YCr6Ge6 (Amm2, #38) by r2SCAN -> average QTAIM atomic volume of Y 14.8 Å3, average QTAIM atomic volume of Cr 12.2 Å3, average QTAIM atomic volume of Ge 19.6 Å3